compound & symmetry & case & functional & result \\
\hline
Ta$_2$W$_3$Mo$_2$ & Fmm2 & - & PET-OMat-S (machine-learned potential) & B$_0$ 250 GPa \\
In$_2$AlGaS$_6$ & R3 & - & MACE-MPA-0 (machine-learned potential) & B$_0$ 71 GPa \\
WMoS$_4$ & - & neutral molybdenum vacancy defect in a sheet, 36-atom supercell, referenced to the pure elements & PET-MAD-S 1.6 (machine-learned potential) & E$_f$ 5.90 eV \\
AuCu$_3$Sn$_4$ & Cmce & - & PET-OMat-S (machine-learned potential) & B$_0$ 70 GPa \\